Calculated properties

r2SCAN+rVV10//rev-vdW-DF2 predicts that MoOBr* → MoBr* + O* on Mo(321) (remark: this method puts whole depositions too far uphill) has a ΔE_rxn (species adsorbed separately) of -0.19 eV.
rev-vdW-DF2 gives the reaction CHNH2* → CHNH* + H* on Ru(0001) (remark: not checked against measurements) a ΔE_rxn (species adsorbed separately) of -0.46 eV.